With TASK, we obtain for a vacant O site with NH introduced, near the interface of amorphous HfO2 on amorphous In2O3 (2.4 Å into the a-In2O3 from interface 1) (remark: one site in one model; shallow levels aren't counted; the passivant doesn't stay bonded at the defect; the defect moves or rebonds away from this site; includes a wider rearrangement of the stack; a more oxidized form may be more stable) a thermodynamically stable charge state with EF at the valence band maximum of amorphous In2O3 of 6 e.